Calculated properties

## Ca on Mo's site in free-standing monolayer 2H-MoS2
r²SCAN+rVV10 results
remark: not checked against measurements
E_f (q = 0, fcc Ca and bcc Mo references): 2.97 eV

## Nb on W's site beside C on Se's site in free-standing monolayer 2H-WSe2
HSE results
remark: a lower bound, as the guest's own compounds aren't counted; not checked against measurements
formation energy when neutral (W-rich, with Nb from bcc Nb and C from graphite): 1.47 eV
formation energy when neutral (Se-rich, with Nb from bcc Nb and C from graphite): 0.50 eV

## Se-site Pb in free-standing 2H-MoSe2 single layer
HSE results
remark: a lower bound, as the guest's own compounds aren't counted; not checked against measurements
neutral defect formation energy (Mo-rich, Pb from fcc Pb): 1.40 eV
neutral defect formation energy (Se-rich, Pb from fcc Pb): 2.55 eV